First-principles data

Li$_{2}$In$_{2}$GeS$_{6}$ (Cc) by r2SCAN (remark: signs depend on the cell's orientation) -> e$_{11}$ component of the piezoelectric stress tensor 0.16 C m⁻², e$_{12}$ component of the piezoelectric stress tensor -0.04 C m⁻², e$_{13}$ component of the piezoelectric stress tensor -0.03 C m⁻², e$_{15}$ component of the piezoelectric stress tensor 0.07 C m⁻², e$_{24}$ component of the piezoelectric stress tensor 0.15 C m⁻², e$_{26}$ component of the piezoelectric stress tensor -0.15 C m⁻²
BaCu$_{2}$SiSeS$_{3}$ (P1) by r2SCAN (remark: signs depend on the cell's orientation) -> e$_{21}$ component of the piezoelectric stress tensor 0.22 C m⁻², e$_{22}$ component of the piezoelectric stress tensor 0.15 C m⁻², e$_{23}$ component of the piezoelectric stress tensor 0.09 C m⁻², e$_{24}$ component of the piezoelectric stress tensor -0.26 C m⁻², e$_{25}$ component of the piezoelectric stress tensor 0.22 C m⁻², e$_{26}$ component of the piezoelectric stress tensor 0.03 C m⁻²
Sn$_{2}$B$_{2}$O$_{5}$ (P1) by r2SCAN (remark: signs depend on the cell's orientation) -> e$_{31}$ component of the piezoelectric stress tensor -0.03 C m⁻², e$_{32}$ component of the piezoelectric stress tensor -0.11 C m⁻², e$_{33}$ component of the piezoelectric stress tensor 0.10 C m⁻², e$_{34}$ component of the piezoelectric stress tensor 0.16 C m⁻², e$_{35}$ component of the piezoelectric stress tensor -0.19 C m⁻², e$_{36}$ component of the piezoelectric stress tensor -0.15 C m⁻²
ordered HfSe$_{1.5}$S$_{1.5}$ (Pm) by r²SCAN+rVV10 and r²SCAN (remark: signs depend on the cell's orientation) -> e$_{11}$ component of the piezoelectric stress tensor 0.23 C m⁻², e$_{12}$ component of the piezoelectric stress tensor 0.03 C m⁻², e$_{13}$ component of the piezoelectric stress tensor 0.00 C m⁻², e$_{15}$ component of the piezoelectric stress tensor 0.01 C m⁻², e$_{24}$ component of the piezoelectric stress tensor 0.05 C m⁻², e$_{26}$ component of the piezoelectric stress tensor 0.01 C m⁻²